We ran r²SCAN on cubic Nb<sub>6</sub>MoRu (space group Pm-3, #200) and found that its atomic volume is 17.3 Å³/atom.
When rhombohedral Sc<sub>5</sub>PTe<sub>4</sub> (space group R-3m, #166) is calculated with r²SCAN, the atomic volume is 24.1 Å³/atom.
When triclinic Na<sub>4</sub>Ge<sub>2</sub>S<sub>5</sub> (space group P-1, #2) is calculated with r²SCAN, the atomic volume is 22.2 Å³/atom.
When rhombohedral Ca<sub>3</sub>Mg<sub>7</sub>Al<sub>2</sub> (space group R-3m, #166) is calculated with r²SCAN, the atomic volume is 25.8 Å³/atom.
We ran r²SCAN on ScZrPd2 (space group P4/mmm) and found that its atomic volume is 18.3 Å³/atom.
When cubic Sc<sub>4</sub>RhIn<sub>12</sub> (space group Im-3m, #229) is calculated with r²SCAN, the atomic volume is 22.6 Å³/atom.
When orthorhombic Sr<sub>3</sub>CaSb<sub>2</sub> (space group Ibam, #72) is calculated with r2SCAN+rVV10, the atomic volume is 35.3 Å³/atom.
We ran r2SCAN+rVV10 on Li2TlReBr8 (space group P-1) and found that its atomic volume is 28.0 Å³/atom.
When monoclinic HfGe<sub>2</sub>F<sub>8</sub> (space group C2/m, #12) is calculated with r2SCAN+rVV10, the atomic volume is 15.0 Å³/atom.
We ran r²SCAN on monoclinic LiYbBO<sub>3</sub> (space group P2<sub>1</sub>/c, #14) and found that its atomic volume is 10.7 Å³/atom.
When tetragonal Zr<sub>12</sub>TiIn<sub>3</sub> (space group P4/mmm, #123) is calculated with r²SCAN, the atomic volume is 22.2 Å³/atom.
When trigonal Ti<sub>9</sub>In<sub>3</sub>C<sub>2</sub> (space group P-3m1, #164) is calculated with r²SCAN, the atomic volume is 16.1 Å³/atom.
We ran r²SCAN on orthorhombic YO (space group Pmmn, #59) and found that its atomic volume is 18.7 Å³/atom.
We ran r²SCAN on orthorhombic Ca<sub>2</sub>MgPd<sub>2</sub> (space group Immm, #71) and found that its atomic volume is 22.6 Å³/atom.
We ran r²SCAN on hexagonal Mg<sub>2</sub>IrIn<sub>3</sub> (space group P6<sub>3</sub>/mmc, #194) and found that its atomic volume is 21.0 Å³/atom.
We ran r2SCAN+rVV10 on monoclinic SrCeCuSe<sub>4</sub> (space group P2<sub>1</sub>/m, #11) and found that its atomic volume is 24.4 Å³/atom.